Computed values

- Zn2SnO4 (P4122) with 6.25% of the Zn sites occupied by Ta (1.5×10²¹ cm⁻³), dopants: neutral and periodic, site neighbors: 6 O, lattice: undoped r2SCAN, site symmetry: 1, SOC: off: LAK on r2SCAN geometries (remark: not checked against measurements; its carriers are neither clearly free nor bound) lowest maj.-spin Ta d-level centroid in the CB, E − E_VBM 3.12 eV, Ed,min − EV for the lowest majority-spin Ta d level in the conduction band 3.00 eV, E_top − E_VBM of the lowest majority-spin Ta d resonance in the conduction band 3.14 eV, occupancy of the lowest majority-spin Ta d resonance in the conduction band 91 %, Ta character of the lowest majority spin Ta d-derived conduction-band level 71 %